DFT results

Formula & System & Theory & Remark & Result \\
\hline
free-standing ZrO$_{2}$ slab (parent phase: polar orthorhombic Pca21, orientation: (111), cation layers: 5) & top and bottom surfaces each with 1 adsorbed NH$_{3}$ per 46 Å² cell, polar direction c & r2SCAN+rVV10 & the same calculation in HSE06 missed its lab check; sensitive to the arrangement of H; the k-mesh can miss a band edge & ionisation energy I from bulk E$_{v}$ at the surface with positive bound charge 5.34 eV; E$_{vac}$ − E$_{VBM}$(bulk) at the negative polar surface 6.75 eV \\
T-phase (P42/nmc) Hf$_{0.5}$Zr$_{0.5}$O$_{2}$ (001) film with 6 layers of metal ions and vacuum on both sides & indexed on a 3.6 × 3.6 × 5.2 Å cell, Hf and Zr in alternate planes, with 1 × (3 O replaced by 2 N) on each face per 26 Å² cell & one-shot HSE06 on r2SCAN+rVV10 orbitals and geometries & not checked against measurements; the film left that phase as it relaxed, and what it became depends on the search; the k-mesh can miss a band edge & ionisation energy I (mean of top and bottom faces) 7.58 eV; mean of the top- and bottom-surface EAs 3.20 eV; computed bandgap energy (counting any surface states) 4.38 eV \\
slab model of the antipolar orthorhombic Pbca HfO$_{2}$ (010) surface (free-standing, 6 cation layers) & 10.0 × 5.2 × 5.0 Å cell setting, +3% equibiaxial strain, adsorbate-free & one-shot HSE06 on r2SCAN+rVV10 orbitals and geometries & this method missed its lab check; the k-mesh can miss a band edge & ionisation potential from the bulk valence band maximum averaged over the two faces 9.18 eV \\